Computed values

We ran DFT (LDA) on ordered GeS0.2Se0.4Te0.4 (No. 8) (-4.5% isotropic strain within the (001) plane) and found that its energy relative to the unstrained cell is 19.46 meV/atom and its mean in-plane stress, positive in tension is -2.906 GPa.
When SiO2 (P213) (+2.4% uniaxial strain along [110]) is calculated with non-SCC DFTB (tight binding) (remark: doubtful), the energy relative to the unstrained cell is -4.386 meV/atom and the uniaxial stress, positive in tension is 1.937 GPa.
We ran MACE-MPA-0 (machine-learned potential) on alpha-Sn (+1% isotropic strain within the (111) plane) and found that its energy relative to the unstrained cell is 1.080 meV/atom and its mean in-plane stress, positive in tension is 0.474 GPa.
When GeNiPtSi (No. 31) (+2.4% isotropic strain within the (001) plane) is calculated with PET-OMat-S (machine-learned potential), the energy relative to the unstrained cell is 9.828 meV/atom and the mean in-plane stress, positive in tension is 4.259 GPa.
We ran vdW-DF on a sheet of IrO2 (+2% biaxial strain in its plane) (remark: doubtful) and found that its energy relative to the unstrained cell is 14.10 meV/atom.
When monoclinic Li2ZrO3 (C2/c) (+1% biaxial strain in the (001) plane) is calculated with MACE-MPA-0 (machine-learned potential), the energy relative to the unstrained cell is 1.398 meV/atom and the mean in-plane stress, positive in tension is 2.107 GPa.
When calcite-type CO3Sr (-3% [1-100] uniaxial strain) is calculated with DFT-PBEsol, the energy relative to the unstrained cell is 2.351 meV/atom and the uniaxial stress, positive in tension is -1.655 GPa.
When O3SiZn (No. 12) (-0.8% isotropic strain within the (010) plane) is calculated with DFT-PBE, the energy relative to the unstrained cell is 1.629 meV/atom and the mean in-plane stress, positive in tension is -3.109 GPa.
When Al2As2GaP (No. 156) (+0.75% [0001] uniaxial strain) is calculated with PET-MAD-S 1.6 (machine-learned potential), the energy relative to the unstrained cell is 0.476 meV/atom and the uniaxial stress, positive in tension is 0.955 GPa.
When 1T-HfS2 (No. 164) (under biaxial strain of +3% in the (0001) plane, other dimensions fixed) is calculated with DFT (LDA), the energy relative to the unstrained cell is 19.77 meV/atom and the mean in-plane stress, positive in tension is 4.817 GPa.
We ran DFT-PBEsol on La2MgO6Ti (No. 14) (-0.8% [100] uniaxial strain) and found that its energy relative to the unstrained cell is 0.561 meV/atom and its uniaxial stress, positive in tension is -1.721 GPa.
We ran PET-OMAD-S (machine-learned potential) on InS3Zr2 (No. 164) (-0.8% isotropic strain within the (10-10) plane) and found that its energy relative to the unstrained cell is 0.569 meV/atom and its mean in-plane stress, positive in tension is -0.599 GPa.
When Ge11Si (No. 156) (-0.75% [11-20] uniaxial strain) is calculated with Tersoff (force field), the energy relative to the unstrained cell is 0.566 meV/atom and the uniaxial stress, positive in tension is -1.077 GPa.
We ran PET-MAD-S 1.6 (machine-learned potential) on Al7Pt3 (No. 229) (-3% isotropic strain within the (110) plane) and found that its energy relative to the unstrained cell is 18.92 meV/atom and its mean in-plane stress, positive in tension is -6.240 GPa.
When ordered Ga2Sb0.5P1.5As (No. 8) (+2% isotropic strain within the (001) plane) is calculated with GFN1-xTB (tight binding), the energy relative to the unstrained cell is 3.699 meV/atom and the mean in-plane stress, positive in tension is 1.185 GPa.
We ran DFT (LDA) on CsCl-type MgPd (No. 221) (+3% [001] uniaxial strain) (remark: doubtful) and found that its energy relative to the unstrained cell is -4.290 meV/atom.
We ran DFT-PBE on ordered Na0.25Li0.75Ta0.5Nb0.5O3 (No. 8) (-1.5% isotropic strain within the (001) plane) and found that its energy relative to the unstrained cell is 3.006 meV/atom and its mean in-plane stress, positive in tension is -1.954 GPa.
We ran DFT-PBE on Fe3Co2Ni (Cmmm) (+2% biaxial strain in the (001) plane, other dimensions held) (remark: doubtful) and found that its energy relative to the unstrained cell is 9.822 meV/atom.
We ran SevenNet-l3i5 (machine-learned potential) on ordered In0.25Sc0.25Al0.5N (No. 156) (-1% isotropic strain within the (10-10) plane) and found that its energy relative to the unstrained cell is 2.174 meV/atom and its mean in-plane stress, positive in tension is -2.705 GPa.
When Nb2O5 (Pmm2) (+1% biaxial strain in the (010) plane, other dimensions held) is calculated with DFT-PBEsol (remark: doubtful), the energy relative to the unstrained cell is 3.671 meV/atom.
We ran rigid-ion Morse (force field) on ZrSiO4 (P63mc) (+2% biaxial strain in the (0001) plane) and found that its energy relative to the unstrained cell is 7.989 meV/atom and its mean in-plane stress, positive in tension is 2.680 GPa.
When MoW6 (No. 69) (-1% isotropic strain within the (010) plane) is calculated with PET-OMat-S (machine-learned potential), the energy relative to the unstrained cell is 5.163 meV/atom and the mean in-plane stress, positive in tension is -5.235 GPa.
We ran PBE+D3(BJ) on SiTeZr (No. 129) (-3% [110] uniaxial strain) (remark: doubtful) and found that its energy relative to the unstrained cell is 12.68 meV/atom.
We ran DFT-PBE on Ba2HfO6Pb (No. 123) (+3% isotropic strain within the (001) plane) and found that its energy relative to the unstrained cell is 22.41 meV/atom and its mean in-plane stress, positive in tension is 7.235 GPa.